Compound & Case & Theory & Remark & Result \\
\hline
hydroxylated monoclinic HfO2(-111) surface with 2.3 terminal and 2.3 bridging OH groups per nm² & reaction O-H* + HfCp(NMe2)3 → O-Hf(NMe2)3* + CpH (HfCp(NMe2)3 = (cyclopentadienyl)tris(dimethylamido)hafnium), slab cell with a surface area of 1.31 nm² & ωB97M-V//r2SCAN+rVV10 & r2SCAN+rVV10 missed its lab check on barriers; a lower path may exist & energy barrier with respect to the adsorbed state 1.07 eV; apparent activation energy relative to the separated reactants -0.57 eV \\
SiO2(101) (α-cristobalite, OCH3 coverage 4.9 nm⁻²) & reaction MoOCl4 → MoOCl4* (with its Mo=O added across a bond of the surface's Si, which opens), slab cell with a surface area of 1.63 nm² & optB88-vdW//r2SCAN+rVV10 & r2SCAN+rVV10 missed its lab check on barriers & energy barrier with respect to the adsorbed state 2.92 eV; apparent activation energy relative to the separated reactants 2.14 eV \\
NH2/NH-terminated amorphous Si3N4 (4.3 NH2/nm², 4.3 NH/nm²) & reaction N-H* + HfCp(NMe2)3 → N-Hf(C5H5)(NMe2)2* + HNMe2 (HfCp(NMe2)3 = (cyclopentadienyl)tris(dimethylamido)hafnium), slab cell with a surface area of 1.16 nm² & rev-vdW-DF2//r2SCAN+rVV10 & r2SCAN+rVV10 missed its lab check on barriers; a lower, reacted state exists; its edge-sharing tetrahedra may be unusually reactive; one patch of a glass that a learned potential made; the slab has a lower form & energy barrier with respect to the adsorbed state 0.66 eV \\
pristine W(110) & reaction C2H5S* + H2O → C2H6S + OH* at a full inhibitor layer of diethyl sulfide (bound by Et2S → C2H5S* + C2H5*; 2.7 per nm²), slab cell with a surface area of 1.48 nm² & optB88-vdW//r2SCAN+rVV10 & r2SCAN+rVV10 missed its lab check on layers' densities and losses; the reference surface relaxed to a lower form & energy barrier with respect to the adsorbed state 0.67 eV; apparent activation energy relative to the separated reactants 0.33 eV; reaction energy to the adsorbed products, relative to the separated reactants 0.05 eV; energy of the separated products relative to the separated reactants 1.58 eV; overall reaction energy, separated reactants to separated products (annealed surface) 1.23 eV; energy cost of desorbing the volatile by-product 1.52 eV \\
pristine Ru(0001) & reaction Ir(acac)3 → C15H20IrO6* + H* (by C-H scission; Ir(acac)3 = tris(acetylacetonato)iridium), slab cell with a surface area of 1.57 nm² & RPBE//r2SCAN+rVV10 & r2SCAN+rVV10 missed its lab check on barriers; crowded by its periodic images; the adsorbed molecule has a nearly broken bond & energy barrier with respect to the adsorbed state 0.52 eV \\
hydroxylated monoclinic ZrO2 (-111) surface with a bridging OH density of 4.5 nm⁻² & reaction Mo(cht)(CO)3 → Mo(cht)(CO)2* + CO (Mo(cht)(CO)3 = tricarbonyl(cycloheptatriene)molybdenum), slab cell with a surface area of 1.33 nm² & optB88-vdW//r2SCAN+rVV10 & r2SCAN+rVV10 missed its lab check on barriers; a lower, reacted state exists; includes a rearrangement of the surface; the saddle may be that of another motion & energy barrier with respect to the adsorbed state 1.88 eV \\
TiN(111), with a full layer of O in the places of the next N, and H on one O in three & reaction O-H* + Hf(MeCp)2Me2 → O-Hf(MeCp)2Me* + CH4 (Hf(MeCp)2Me2 = dimethylbis(methylcyclopentadienyl)hafnium), 1.62 nm² cell & rev-vdW-DF2//r2SCAN+rVV10 & r2SCAN+rVV10 missed its lab check on barriers; a higher saddle may lie on the way & energy barrier with respect to the adsorbed state 0.69 eV; apparent activation energy relative to the separated reactants -0.23 eV \\
clean TiC(100) surface & reaction Hf(NEtMe)4 → C12H31HfN4* + H* (by C-H scission; Hf(NEtMe)4 = tetrakis(ethylmethylamido)hafnium), slab cell with a surface area of 1.21 nm² & r2SCAN+rVV10 & this method missed its lab check on barriers; crowded by its periodic images & energy barrier with respect to the adsorbed state 1.17 eV; apparent activation energy relative to the separated reactants -1.27 eV \\
Si0.5Ge0.5(100)(2×1) at 1 ML Cl coverage (one Cl on each dimer atom) & reaction Si3H8 → SiH(SiH3)2* + H*, slab cell with a surface area of 1.22 nm² & ωB97M-V//r2SCAN+rVV10 & r2SCAN+rVV10 missed its lab check on barriers; one random arrangement of the alloy & energy barrier with respect to the adsorbed state 1.87 eV; apparent activation energy relative to the separated reactants 1.48 eV \\
NH2- and H-passivated Si(100)-(2×1) with one of each on every dimer and the NH2 groups lined up on a single side of the row & reaction N-H* + Hf(MeCp)2Me(OMe) → N-Hf(MeCp)2(OMe)* + CH4 (Hf(MeCp)2Me(OMe) = methoxo(methyl)bis(methylcyclopentadienyl)hafnium), slab cell with a surface area of 1.18 nm² & r2SCAN+rVV10 & this method missed its lab check on barriers; crowded by its periodic images & energy barrier with respect to the adsorbed state 1.11 eV \\
amorphous Al2O3 with a surface F density of 7.2 nm⁻² & reaction RuCp2 → Ru(C5H5)* + C5H5* (RuCp2 = bis(cyclopentadienyl)ruthenium), slab cell with a surface area of 1.11 nm² & r2SCAN+rVV10 & this method missed its lab check on barriers; a lower path may exist; a structure isn't fully relaxed; one patch of a glass that a learned potential made; the slab has a lower form & energy barrier with respect to the adsorbed state 3.20 eV; apparent activation energy relative to the separated reactants 2.17 eV \\
bare C54-TiSi2(001) slab & reaction HfCp(OMe)3 → C8H13HfO3* + H* (by C-H scission; HfCp(OMe)3 = (cyclopentadienyl)trimethoxohafnium), slab cell with a surface area of 1.57 nm² & RPBE//r2SCAN+rVV10 & r2SCAN+rVV10 missed its lab check on barriers; other bonds change too; the slab has a lower form & energy barrier with respect to the adsorbed state 1.02 eV; apparent activation energy relative to the separated reactants -0.01 eV \\
clean NiAl(110) surface & reaction Ru(tmm)(CO)3 → C7H5O3Ru* + H* (by C-H scission; Ru(tmm)(CO)3 = tricarbonyl(trimethylenemethane)ruthenium), slab cell with a surface area of 0.92 nm² & rev-vdW-DF2//r2SCAN+rVV10 & r2SCAN+rVV10 missed its lab check on barriers; a higher saddle may lie on the way; the adsorbed molecule has a nearly broken bond & energy barrier with respect to the adsorbed state 0.80 eV \\
bare Cu(111) & reaction 2 PC6H6O3* → PC6H6O2* + PC6H5O3* + HO* at a full inhibitor layer of phenylphosphonic acid (bound by PhPO3H2 → PC6H6O3* + ½ H2; 4.7 per nm²), 1.48 nm² cell & rev-vdW-DF2//r2SCAN+rVV10 & r2SCAN+rVV10 missed its lab check on layers' densities and losses & activation barrier 2.53 eV \\
AlN(0001), with NH2 on three in four of the top Al atoms and NH3 on the rest, carrying the product of Ru(PhEt)(Et-chd) → Ru(PhEt)* + Et-chd & reaction Ru(PhEt)* + H2 → Ru(H2)* + PhEt (with the co-reactant's H-H bond parted), slab cell with a surface area of 1.00 nm² & HSE06-D3(BJ)//r2SCAN+rVV10 & not checked against measurements; a higher saddle may lie on the way; a lower path may exist; includes a rearrangement of the surface; the polar slab has an unscreened field; the precursor's own reaction is doubtful & energy barrier with respect to the adsorbed state 0.84 eV \\
bare Mo(110) & reaction Hf(MeCp)2Me2 → Hf(MeCp)Me2* + MeCp* (Hf(MeCp)2Me2 = dimethylbis(methylcyclopentadienyl)hafnium), 1.12 nm² cell & r2SCAN+rVV10 & this method missed its lab check on barriers; a higher saddle may lie on the way; crowded by its periodic images; the adsorbed molecule has a nearly broken bond; the saddle covers only part of the step; the saddle may be that of another motion & energy barrier with respect to the adsorbed state 0.07 eV \\